Computed values

| formula | space group | theory | result |
|---|---|---|---|
| LaNRh2Si2 | I4/mmm | GGA-PBEsol | density of states within about 0.2 eV of the Fermi level 0.378 states/eV per atom |
| Ba2GeSiZn2 | P-6m2 | GGA-PBEsol | bulk modulus 47 GPa |
| NiPd2Ti6W3 | Immm | SevenNet-l3i5 (machine-learned potential) | volume 15 Å³ per atom |
| GeSiV2 | P21 | LDA | density of states within about 0.4 eV of the Fermi level 0.646 states/eV per atom |